According to r2SCAN meta-GGA, nickel substituted for silicon at the Σ11 (113)[1-10] symmetrical tilt grain boundary in fluorite-structured NiSi2 (substituting on the most open Si site, one antisite atom per 0.72 nm²) (remark: not checked against measurements) has a segregation energy from a substitutional site in bulk NiSi2 (negative if bound) of 0.38 eV.